Calculated properties

Q: What does rev-vdW-DF2 give for an ordered monolayer of the alcohol C4H10O (R-OH → RO* + ½ H2, R = butyl) on clean Cu(100) (4.51 molecules/nm², 2 per cell) (remark: this kind of calculation missed its lab check)?
A: The coating thickness t (highest atom of the surface before coating to highest atom of the monolayer, H ignored) is 5.4 Å.

Q: What does PBEsol give for the band of the antisymmetric Rh-N stretch of N bonded to two C and two Rh (mixed with the skeletal bend at N bonded to two C and two Rh; one mode per cell) at the reacting site before the step NMe2* + H* → HNMe2 (earlier: HNMe2 dissociates at a bond to H) on clean Rh(111) (supercell cross-section 1.0 nm²) (remark: such values missed their lab check in r2SCAN+rVV10)?
A: The harmonic frequency is 429 cm⁻¹.

Q: What does r2SCAN give for a Ga atom (bonded to 4 O; 3.08 Å from the defect) at an O vacancy holding one H (charge +1; as H on metal; the missing O was bonded to 1 In and 2 Ga; nearest metals Ga at 2.0 Å, In at 2.1 Å, Ga at 2.2 Å, Ga at 3.1 Å and In at 3.6 Å) in amorphous In-Ga-Zn-O (In:Ga:Zn = 1:4:1) (remark: not checked against measurements; a learned potential made the glass; without the cell's charged background, about 0.2 eV higher per unit of positive charge; with the core hole its sign may differ)?
A: The Ga 1s binding energy shift in the initial-state approximation, relative to the Ga mean in the pristine film is -0.31 eV and the initial-state Ga 1s core-level shift (CLS) from the same atom's binding energy in the pristine structure is -0.16 eV.

Q: What does optB88-vdW on rev-vdW-DF2 geometries give for an ordered monolayer of the carboxylic acid C12H22O2 (R-COOH → RCOO* + ½ H2, R = undec-10-enyl) on clean Ir(111) (3.93 molecules/nm², 1 per cell) (remark: not checked against measurements; noisy by about 0.05 eV)?
A: The surface work function prior to functionalisation is 5.77 eV.

Q: What does r2SCAN give for the As atom at the Σ3 twist boundary on the (110) plane of bcc Mo (0.84 nm² per solute atom) (remark: not checked against measurements)?
A: The free surface segregation energy E_seg (bulk Mo substitutional reference, as-cleaved solute site, exothermic negative) is -2.28 eV.

Q: What does rev-vdW-DF2 give for a stack of MoS2, WS2 and WS2 (bottom to top) in AbA BaB CbC stacking (sites lettered from the bottom, anions in capitals, strained to a common lattice) (remark: not checked against measurements; this method probably binds layers somewhat too strongly)?
A: The binding energy per pair of adjacent layers is 22.57 meV/Å².

Task: estimate the DD-RSH-CAM result for a palladium atom occupying an arsenic lattice site in monoclinic As₂Se₃ (No. 14) (site 4e (3 × Se, mean bond length 2.42 Å)).
Answer: zero-phonon line (ZPL) for electron capture at q = 0 1.13 eV, relaxation energy for electron capture in charge state 0 0.32 eV, mean phonon energy ħω for electron capture at q = 0 18 meV, lower bound on the electron–phonon coupling strength (Huang–Rhys S) for electron capture at defect charge 0 17.9, classical barrier for electron capture by multiphonon emission at a center of charge 0 0.50 eV and peak emission energy Eem for electron capture at charge 0 (if radiative) 0.81 eV

Q: What does RPBE//r²SCAN+rVV10 give for the etch step (*O)3Si(NH2) + HF(g) + HF(g) → (*O)3SiF + HF(g) + NH3(g) (HF replacing NH2, with a second HF as the proton's relay) on α-cristobalite SiO₂(101) with 4.9 × 10¹⁴ NH₂ cm⁻² (supercell cross-section 1.63 nm²) (remark: r2SCAN+rVV10 missed its lab check on barriers; the surface is metastable, as it has a lower form)?
A: The activation barrier relative to the adsorbed reactants is 0.89 eV, the ΔETS vs. isolated reactants is 0.03 eV, the backward activation energy Ea,b (adsorbed products as reference) is 1.13 eV and the largest forward energy span between any two states of the reaction profile, including desorption is 0.89 eV.

Task: estimate the r²SCAN+rVV10 result for the reaction Zr-O + HBr → Zr-Br + H-O of one molecule with one Zr-O bond in non-crystalline ZrO₂ (prior to adsorption, one representative bond of length 2.05 Å between the Zr to be attacked (bound to 7 O) and the leaving O (bound to 3 Zr, at 98° and 140° to the bond)) (remark: a learned potential made the glass).
Answer: net charge on the attacked Zr by Bader partitioning 2.67 e and net atomic charge of the leaving O from Bader analysis -1.34 e

Q: What does harmonic transition-state theory on optB88-vdW//rev-vdW-DF2 give for the dissociation of WO₂Cl₂* into WOCl₂* and O* on the Si-terminated (112) surface of tetragonal WSi₂ precovered with 12.1 O atoms/nm² (cell cross-section 1.24 nm^2) (remark: the same calculation in rev-vdW-DF2 missed its lab check on clean surfaces' barriers; the surface itself rearranges; the layer rearranges into a higher form than its reference, and a lower one may exist; an adsorbed state may be short-lived; it may split as it lands; the barrier may be far too high, as the path may not begin at the reactant's lowest pose; may include a further rebuilding of the surface; only an estimate, as no saddle converged; may be too fast, as any rise to the separated fragments isn't counted)?
A: The log10 k_fwd (s⁻¹) at 200 °C is 9.9, the log10 k_fwd (s⁻¹) at 300 °C is 10.4 and the log10 k_fwd (s⁻¹) at 400 °C is 10.7.

Task: estimate the detailed balance with unit sticking on r²SCAN+rVV10//rev-vdW-DF2 result for HCl on aluminum-terminated D0₂₃-structured ZrAl₃(110) (remark: the same calculation in rev-vdW-DF2 missed its lab check on binding energies).
Answer: log₁₀ of the desorption rate coefficient in s⁻¹ at 200 °C 11.3, log₁₀ of the desorption rate coefficient in s⁻¹ at 300 °C 11.7 and log₁₀ of the desorption rate coefficient in s⁻¹ at 400 °C 11.9

Q: What does r²SCAN on HSE06 geometries give for Ca on Hf's site next to N on O's site in monoclinic HfO2 (P21/c) (charge -2, spin 1/2, on the O site with 4 Hf at a mean 2.20 Å, about C1 symmetry, nucleus: O with 3 Hf at 2.04 to 2.17 Å, 2.77 Å from the atom with the most spin) (remark: in a test radical the isotropic part was over 25% off the all-electron value)?
A: The isotropic ¹⁷O hyperfine constant A_iso is -11.1 MHz and the A_dip(¹⁷O) (A∥ = A_iso + 2A_dip) is -6.25 MHz.

Task: estimate the r²SCAN+rVV10 result for adsorbed ZrCl₄ on bare Ru(101̄0) (molecular adsorption, coverage 1.09 nm⁻²).
Answer: d_min(Zr_ads-Ru_surf) 2.57 Å, d_min(Cl_ads-Ru_surf) 2.42 Å and largest change in Zr-Cl bond length on adsorption 0.230 Å

Task: estimate the HSE06 on r²SCAN geometries result for an In atom (bonded to 6 O; 2.95 Å from the defect) at an O vacancy holding one H (charge -1; as H on metal; the missing O was bonded to 4 In; nearest metals In at 1.6 Å, In at 2.0 Å, In at 2.3 Å, In at 2.7 Å and In at 3.8 Å) in amorphous In-Ga-Zn-O (In:Ga:Zn = 4:1:1) (remark: such values missed their lab check, which had only other elements; a learned potential made the glass; it may ionize in a larger cell; metals trap two of the electrons, and in HSE06 such forms are almost never as stable as charge +1).
Answer: C_Q (e²qQ/h) of ¹¹⁵In -161 MHz

Task: estimate the ωB97M-V/SMD//B3LYP-D4 result for the aqueous cleavage of the V-O bond of VO(OH)2-OVO(OH)2 (a cluster model of V2O5) by HF2⁻ (3 further explicit waters, etchant at 1 mol/L, a path on which the metal first binds the new group) (remark: this method missed its lab check; includes the metal's uptake of water; the metal may hold too few waters; forms with a further bridge, which can be much lower, were left out).
Answer: ΔG(TS4) vs. separated reactants (V–O cleavage, 25 °C) 12.2 kJ mol⁻¹ and Gibbs free energy of the product complex relative to the separated reactants at 25 °C -7.3 kJ mol⁻¹

Q: What does r²SCAN ΔSCF give for a hafnium atom occupying an yttrium lattice site paired with a germanium atom occupying an yttrium lattice site in cubic Y₂O₃ (charge -2, on the Y site with 6 O at 2.28 Å and the Y site with 6 O at 2.25 to 2.33 Å, atom: Ge with 2 O at 2.00 to 2.04 Å, part of the defect) (remark: such values missed their lab check)?
A: The Ge 2p core-level shift with respect to Ge_Y in the +1 charge state is -3.92 eV, the Ge 2p BE shift due to initial-state effects, relative to the Ge-on-Y defect at q = +1 is -3.21 eV and the final-state contribution to the Ge 2p core-level shift relative to Ge on the Y site in charge state +1 is -0.71 eV.

Task: estimate the PBEsol on r²SCAN geometries result for tungsten diffusing interstitially in NbB₂ (No. 191) (remark: not checked against measurements).
Answer: E_int − E_min, with E_int for the true interstitial and E_min for the lowest-energy form, on a host site 1.28 eV

Task: estimate the r2SCAN result for an O atom (neighbours In at 2.06 Å (which has 4 O), In at 2.09 Å (6 O), Zn at 2.14 Å (5 O); 3.47 Å from the defect) at an O vacancy with one H 3.0 Å away (charge 0; as H on metal; the missing O was bonded to 1 In, 1 Ga and 1 Zn; the metals nearest to the vacant site are Zn at 1.7 Å, In at 2.1 Å, Ga at 2.5 Å, Zn at 3.2 Å and Zn at 3.5 Å) in InGaZnO₄ (amorphous, quench rate = 270 K/ps) (remark: a learned potential made the glass; this form is never the stable one in HSE06).
Answer: atomic s spin population ρs in the PAW sphere 0.007 electrons and p-electron spin moment of the atom within its PAW sphere 0.118 electrons

Task: estimate the RPBE result for titanium diffusion along the CSL heterointerface of Mo(110) and Ta-terminated TaN(0001) in the WC structure (surface cell ratio 15:14, misorientation 0.4°, ε1 = 1.4% and ε2 = -0.7% in TaN) (remark: the same calculation in r2SCAN missed its lab check; an idealized interface).
Answer: diffusion barrier of the Ti_MoV_Mo pair along [1̄11] 1.73 eV and diffusion barrier of the Ti_MoV_Mo pair along [11̄2] 1.38 eV

Q: What does HSE06 on r²SCAN geometries give for an H atom (of a hydroxyl; nearest O at 0.995 and 1.76 Å; its O has Ga at 1.86 Å (which has 4 O), In at 2.19 Å (6 O)) at interstitial H (charge +1; as a hydroxyl; nearest metals Ga at 2.5 Å, In at 2.7 Å, Zn at 2.8 Å, Ga at 3.1 Å and In at 3.1 Å) in amorphous In-Ga-Zn-O (In:Ga:Zn = 3:2:1) (remark: such values missed their lab check, which had only other elements; a learned potential made the glass; includes a lasting rearrangement of the glass)?
A: The ²H quadrupole coupling C_Q (eQV_zz/h) is 0.209 MHz and the quadrupolar asymmetry parameter ηQ is 0.07.

Q: What does r²SCAN+rVV10 give for a shorted capacitor of wurtzite Al0.67Sc0.33N (0001) between Mo(110) electrodes (8 cation planes thick, ordered alloy with zigzag chains of the rarer cation, bcc Mo strained to fit the film, single domain, with Y in place of all the outermost cations at its top interface, polarized toward the top interface, at the interface that the polarization points away from) (remark: not checked against measurements; an interface reacted)?
A: The number of contacts per unit area between film N and electrode Mo atoms is 19.3 per nm², the d_min(N_film–Mo_electrode) is 2.06 Å, the average N–Mo contact length (N in the film, Mo in the electrode) is 2.32 Å, the number of contacts per unit area between film Al and electrode Mo atoms is 13.3 per nm², the d_min(Al_film–Mo_electrode) is 2.67 Å and the average Al–Mo contact length (Al in the film, Mo in the electrode) is 2.91 Å.

Task: estimate the HISS result for a Ga dangling bond (backed by two As and one O) with added S near the interface of Al2O3 on cation-terminated In0.5Ga0.5As(001) (0.4 Å into the In0.5Ga0.5As from interface 1, the upper cation-terminated (001) face of In0.5Ga0.5As against Al2O3) (remark: one site in one model; one charge is only metastable; a lower structure may be missing; the passivant also bonds to other atoms; the same calculation in HSE06 missed its lab check).
Answer: +1/0 CTL relative to the In₀.₅Ga₀.₅As VBM 1.14 eV and 0/-1 CTL relative to the In₀.₅Ga₀.₅As VBM -0.04 eV

Task: estimate the r²SCAN-D4/SMD//B3LYP-D4 with no outer waters result for the aqueous conversion of [Ce(C4H5NO4)(H2O)6]⁺ (tricapped trigonal prismatic, doublet, ligand bound by 1 amine N and 2 carboxyl O) to [Ce(C4H6NO4)(OH)(H2O)5]⁺ (square antiprismatic, doublet, ligand bound by 2 carboxyl O, protonated at amine N) (balanced by liquid water; ligand, in any protonation state: iminodiacetate) (remark: not checked against measurements; a structure keeps a stray imaginary mode; Ce's f orbital was held fixed, which can move it by several kJ/mol).
Answer: standard Gibbs energy change at 25 °C 20.1 kJ mol⁻¹

Task: estimate the PBEsol ΔSCF on r²SCAN+rVV10 geometries result for a surface Cu atom (bonded to H and O, and to Si of the adsorbate; 0.6 Å below the adsorbate-free surface's top heavy atom; one of 2 alike) beside reacted Si2H6 (split into SiH3 (on Cu and O) and SiH3 (on Cu)) on bare Cu2O(111) (coverage 0.81 per nm²) (remark: its lab check passed, but had no case like this; another termination may be more stable; the surface is metastable, as it has a lower form; includes a rearrangement of the slab; its calibration, in a metal, may not carry over; other products may be lower; less sure for a transition metal in a compound).
Answer: BE(Cu 2p3/2) relative to E_vac of the surface prior to adsorption (single-line experimental calibration) 938.30 eV

Q: What does HISS give for a copper atom occupying a silicon lattice site in 3C-SiC (spin magnetic moments of 3 and 2 μB in charge states 0 and -1, respectively) (remark: the spin is unsure)?
A: The ΔQ (0/-1) is 0.92 amu^½ Å and the maximum atomic displacement between charge states 0 and -1 is 0.08 Å.

Q: What does DD-PBE0 on HSE06 geometries give for a vacant arsenic site paired with a carbon atom occupying an arsenic lattice site in GaAs (charge -1, spin 1/2, about C1 symmetry, nucleus: As with 4 Ga at 2.44 to 2.49 Å, 2.49 Å from the atom with the most spin) (remark: this charge is never the stable one)?
A: The eQV_zz/h at the ⁷⁵As nucleus is 25.3 MHz and the integrated spin magnetization in the atom's Voronoi volume is 0.056 electrons.

Task: estimate the PBEsol (partly with r²SCAN force constants) + T-matrix and Boltzmann transport result for a silicon atom occupying a tellurium lattice site in ZnTe (defects of charge -2 at 1 × 10²⁰ cm⁻³, no scattering by free electrons or holes) (remark: the same calculation in r2SCAN missed its lab check on dopants that give free carriers; the defect's scattering is probably a little low; the change in the bonds probably reaches beyond the atoms calculated).
Answer: average phonon-defect scattering rate at 0.5 THz due to force-constant changes only 0.029 ns⁻¹, average phonon-defect scattering rate at 1 THz due to force-constant changes only 2.4 ns⁻¹, average phonon-defect scattering rate at 1.5 THz due to force-constant changes only 48 ns⁻¹ and average phonon-defect scattering rate at 2 THz due to force-constant changes only 32 ns⁻¹

Q: What does HSE06 give for a carbon atom occupying a magnesium lattice site in Mg₃CdTe₄ (No. 215) (alloy with ordered site occupancies)?
A: The d_min(C–Mg), q = -3 is 2.05 Å and the distance of the C atom from the lattice site, charge -3 is 2.74 Å.

Q: What does DD-r²SCAN give for a vacant oxygen site paired with a silver atom occupying a zinc lattice site in ZnO (spin magnetic moments of 0 and 1 μB in charge states +1 and 0, respectively) (remark: one charge is never the lowest (negative U); such values missed their lab check)?
A: The E_rel (q = +1, from the q = 0 geometry) is 1.08 eV, the Huang-Rhys parameter for charge state +1, from the relaxed geometry of charge state 0 is 83, the ħω_eff, charge state q = +1, along the +1/0 configuration coordinate is 11 meV, the ħω_eff, charge state q = 0, along the +1/0 configuration coordinate is 17 meV and the emission FWHM at 0 K for hole capture in charge state 0 is 0.36 eV.

Task: estimate the r²SCAN on HSE06 geometries result for an oxygen interstitial paired with an yttrium atom occupying an aluminum lattice site in alpha-Al₂O₃ (charge +1, spin 1/2, about C1 symmetry, nucleus: O with 3 Al at 1.82 to 1.95 Å and 1 Y at 2.08 Å, 2.38 Å from the atom with the most spin) (remark: in a test radical the isotropic part was over 25% off the all-electron value).
Answer: isotropic ¹⁷O hyperfine constant A_iso -6.80 MHz and A_dip(¹⁷O) (A∥ = A_iso + 2A_dip) -5.88 MHz

Task: estimate the r2SCAN result for an O atom (bonded to 2 In and 2 Ga; 2.43 Å from the defect) at an O vacancy holding one H (charge +1; as H on metal; the missing O was bonded to 3 In and 1 Ga; nearest metals Ga at 1.9 Å, In at 2.1 Å, In at 2.3 Å, In at 2.7 Å and In at 3.6 Å) in amorphous ternary oxide containing indium and gallium in a mole ratio of 1 to 2 (remark: such values missed their lab check; a learned potential made the glass).
Answer: ¹⁷O quadrupolar coupling constant C_Q 3.01 MHz and quadrupolar asymmetry parameter ηQ 0.67

Q: What does r²SCAN on HSE06 geometries give for a niobium atom occupying a silicon lattice site in zinc blende SiGe (an ordered alloy, charge 0, spin 1/2, about D2d symmetry)?
A: The spin population summed over all Ge atoms is 0.05 electrons, the spin population summed over all Nb atoms is 0.85 electrons and the spin population summed over all Si atoms is 0.09 electrons.